First-principles data

Ag2ZnAuF6 in P-1, triclinic was studied in DFT (r2SCAN), where its electron effective mass along a direction 15° from [10−1] equals 1.4 mₑ and its electron effective mass along a direction 8° from [101] equals 8.6 mₑ. Ba3MgIrO6 in R-3c, rhombohedral was studied in r²SCAN shifted to the HSE06 gap, where its long-wavelength limit of the optical refractive index n_∞ equals 2.32, its ε_∞ equals 5.40, its long-wavelength birefringence equals 0.471, its Δn at 589 nm equals 1.618, its threshold energy for direct absorption of 1 per micrometer equals 1.59 eV and its calculated onset energy in excess of the band gap E_g equals 0.13 eV.